First-principles data

trigonal ordered Sn0.5Si0.5C (space group P3m1, no. 156), neutral vacancy on the C sublattice (site 1 of 6), 36-site supercell by r²SCAN (remark: doubtful: the moment doesn't fit the electron count, so bands are partly filled on this k-mesh) => net spin moment of the cell 1.875 μB, largest spin moment on one atom 0.201 μB